PBE0-D3(BJ)//ωB97X-D3(BJ) gives the gas-phase ion-pair formation e⁻ + SeH(NH2) → SeH⁻ + NH2⁺ + e⁻ (remark: not checked against measurements) a thermochemical threshold energy at 0 K of 11.33 eV.
B2GP-PLYP-D3(BJ)//ωB97X-D3(BJ) predicts that the gas-phase ion-pair formation e⁻ + GeH2(NMe2) → GeH(NMe2)⁺ + H⁻ + e⁻ (remark: not checked against measurements) has a thermochemical threshold energy at 0 K of 9.34 eV.